First-principles data

compound & symmetry & case & theory & remark & E$_{f}$ [eV] \\
\hline
cubic AcH$_{2}$ & Fm$\bar{3}$m & neutral vacant Ac site, 48-atom supercell, H-rich conditions & PET-OMat-S (machine-learned potential) & - & 0.92 \\
2H delafossite CuGaO$_{2}$ & - & neutral Cu-on-Ga antisite defect, supercell size: 32 atoms, reference: pure elements & PBEsol & - & 3.43 \\
monoclinic Pb$_{5}$S$_{2}$Se$_{3}$ & C2/m & neutral Pb-on-Se antisite defect (site 1 of 2), supercell size: 30 atoms, reference: pure elements & rSCAN & doubtful: it includes the strain energy of another functional's geometry & 2.98 \\
trigonal Sc$_{3}$In$_{4}$GaBAl$_{3}$N$_{12}$ & P3 & neutral vacant N site (site 1 of 8), supercell size: 24 atoms, reference: pure elements & LDA & - & 4.37 \\
Sn4Ge3Si5 & Cm & neutral Ge-on-Si antisite (site 2 of 5), 36-atom cell, from the pure elements & PET-OMat-S (machine-learned potential) & - & -0.18 \\
monoclinic Hf$_{2}$ZrS$_{4}$Se$_{2}$ & C2/m & neutral Zr self-interstitial, supercell size: 27 atoms, reference: pure elements & r2SCAN+D3(BJ) & - & -1.56 \\
rhombohedral TiHf$_{3}$C$_{3}$N & R3m & neutral vacant Hf site (site 1 of 3), supercell size: 32 atoms, reference: pure elements & SevenNet-0 (machine-learned potential) & - & 6.55 \\
orthorhombic Ta$_{3}$Mn$_{3}$Sb$_{2}$ & Pmm2 & neutral vacant Mn site (14-fold site), supercell size: 32 atoms, reference: pure elements & PBE & - & 0.71 \\